| Formula | Symmetry | Method | ε∞ |
|---|---|---|---|
| CaNiSi2O6 | C2/c | HSE06, on the structure from r2SCAN+U | 3.03 |